First-principles data

* gaseous MoH2Cl3⁻, triplet, anion of: trichlorodihydridomolybdenum: B2GP-PLYP-D3(BJ)//ωB97X-D3(BJ) (remark: the singlet is spin-contaminated, so the true gap may differ much) singlet energy relative to the triplet (without ZPE) 0.31 eV
* gaseous NbI3, name: niobium triiodide: r2SCAN-D4//ωB97X-D3(BJ) (remark: the singlet is spin-contaminated, so the true gap is probably about twice this) singlet energy relative to the triplet (without ZPE) 0.23 eV
* gaseous PdO, name: palladium monoxide: ωB97M-V//ωB97X-D3(BJ) (remark: the singlet is spin-contaminated, so the true gap is probably about twice this) singlet energy relative to the triplet (without ZPE) 0.20 eV
* gaseous MoF2(NH2)⁺, triplet, cation of: amidodifluoromolybdenum: PBE0-D3(BJ)//ωB97X-D3(BJ) (remark: the singlet is spin-contaminated, so the true gap is probably about twice this) singlet energy relative to the triplet (without ZPE) 0.32 eV
* gaseous WSCl2, name: dichlorosulfidotungsten: r2SCAN-D4//ωB97X-D3(BJ) (remark: the singlet is spin-contaminated, so the true gap may differ much; a ground state's spin is unsure) singlet energy relative to the triplet (without ZPE) 0.04 eV
* gaseous MoOCl(NEt2), name: chloro(diethylamido)oxomolybdenum: PBE0-D3(BJ)//ωB97X-D3(BJ) (remark: the singlet is spin-contaminated, so the true gap may differ much; a ground state's spin is unsure) singlet energy relative to the triplet (without ZPE) 0.15 eV
* gaseous TiO(OH)⁻, triplet, anion of: hydroxooxotitanium: B2GP-PLYP-D3(BJ)//ωB97X-D3(BJ) (remark: the singlet is spin-contaminated, so the true gap may differ much; a ground state's spin is unsure) singlet energy relative to the triplet (without ZPE) 0.05 eV
* gaseous CuS⁺, triplet, cation of: copper monosulfide: PBE0-D3(BJ)//ωB97X-D3(BJ) (remark: the singlet is spin-contaminated, so the true gap is probably about twice this) singlet energy relative to the triplet (without ZPE) 0.36 eV
* gaseous Sn(NMe2)⁻, triplet, anion of: (dimethylamido)tin: PBE0-D3(BJ)//ωB97X-D3(BJ) (remark: the singlet is spin-contaminated, so the true gap is probably about twice this) singlet energy relative to the triplet (without ZPE) 0.17 eV
* gaseous IrBr(CO), name: bromo(carbonyl)iridium: r2SCAN-D4//ωB97X-D3(BJ) (remark: the singlet is spin-contaminated, so the true gap is probably about twice this) singlet energy relative to the triplet (without ZPE) 0.24 eV
* gaseous NiS, name: nickel monosulfide: ωB97M-V//ωB97X-D3(BJ) (remark: the singlet is spin-contaminated, so the true gap is probably about twice this) singlet energy relative to the triplet (without ZPE) 0.21 eV
* gaseous NbF2Cl, name: chlorodifluoroniobium: B2GP-PLYP-D3(BJ)//ωB97X-D3(BJ) (remark: the singlet is spin-contaminated, so the true gap may differ much) singlet energy relative to the triplet (without ZPE) 0.21 eV
* gaseous ReS2⁺, triplet, cation of: rhenium disulfide: r2SCAN-D4//ωB97X-D3(BJ) (remark: the singlet is spin-contaminated, so the true gap may differ much; a ground state's spin is unsure) singlet energy relative to the triplet (without ZPE) 0.11 eV
* gaseous RuF2(CO), name: carbonyldifluororuthenium: B2GP-PLYP-D3(BJ)//ωB97X-D3(BJ) (remark: the singlet is spin-contaminated, so the true gap may differ much) singlet energy relative to the triplet (without ZPE) 0.28 eV
* gaseous OsOCl3⁺, triplet, cation of: trichlorooxoosmium: PBE0-D3(BJ)//ωB97X-D3(BJ) (remark: the singlet is spin-contaminated, so the true gap is probably about twice this) singlet energy relative to the triplet (without ZPE) 0.20 eV
* gaseous NO⁻, triplet, anion of: nitric oxide: ωB97M-V//ωB97X-D3(BJ) (remark: the singlet is spin-contaminated, so the true gap is probably about twice this) singlet energy relative to the triplet (without ZPE) 0.43 eV
* gaseous S2, name: disulfur: PBE0-D3(BJ)//ωB97X-D3(BJ) (remark: the singlet is spin-contaminated, so the true gap is probably about twice this) singlet energy relative to the triplet (without ZPE) 0.23 eV
* gaseous Mo(NtBu)Cl2, name: (tert-butylimido)dichloromolybdenum: r2SCAN-D4//ωB97X-D3(BJ) (remark: the singlet is spin-contaminated, so the true gap is probably about twice this) singlet energy relative to the triplet (without ZPE) 0.19 eV
* gaseous Mo(CO)(CNMe), name: carbonyl(methyl isocyanide)molybdenum: ωB97M-V//ωB97X-D3(BJ) (remark: the singlet is spin-contaminated, so the true gap is probably about twice this; a ground state's spin is unsure) singlet energy relative to the triplet (without ZPE) 0.23 eV
* gaseous MoCl5⁻, triplet, anion of: molybdenum pentachloride: r2SCAN-D4//ωB97X-D3(BJ) (remark: the singlet is spin-contaminated, so the true gap is probably about twice this) singlet energy relative to the triplet (without ZPE) 0.38 eV
* gaseous PdOBr⁺, triplet, cation of: bromooxopalladium: B2GP-PLYP-D3(BJ)//ωB97X-D3(BJ) (remark: the singlet is spin-contaminated, so the true gap may differ much; a ground state's spin is unsure) singlet energy relative to the triplet (without ZPE) 0.33 eV
* gaseous IrOF2⁻, triplet, anion of: difluorooxoiridium: r2SCAN-D4//ωB97X-D3(BJ) (remark: the singlet is spin-contaminated, so the true gap may differ much) singlet energy relative to the triplet (without ZPE) 0.18 eV
* gaseous ZrCl(OMe), name: chloro(methoxo)zirconium: B2GP-PLYP-D3(BJ)//ωB97X-D3(BJ) (remark: the singlet is spin-contaminated, so the true gap may differ much; a ground state's spin is unsure) singlet energy relative to the triplet (without ZPE) 0.10 eV
* gaseous MoCl4(NCMe), name: (acetonitrile)tetrachloromolybdenum: B2GP-PLYP-D3(BJ)//ωB97X-D3(BJ) (remark: the singlet is spin-contaminated, so the true gap is probably about twice this) singlet energy relative to the triplet (without ZPE) 0.35 eV